Simulation summary

MS1 run on SnWS2Se2 (R3m), at a pressure of 4.5 GPa finished: DOS near E_F (about ±0.2 eV) = 0.129 states/eV per atom
HSE06 run on ZrHf4Se10, 2D sheet finished: computed minimum vertical band gap = 2.038 eV
r²SCAN run on NbTaN2 (Imm2), +2.4% equibiaxial strain in (001) finished: maximum distance from N to its first-shell neighbors = 2.275 Å, (001) out-of-plane strain = -1.219 %
PET-OMat-S (machine-learned potential) run on Ga4Sb4P5As3 (Pmm2) finished: lowest optical-branch frequency at the BZ center (negative for an imaginary mode) = -31.97 1/cm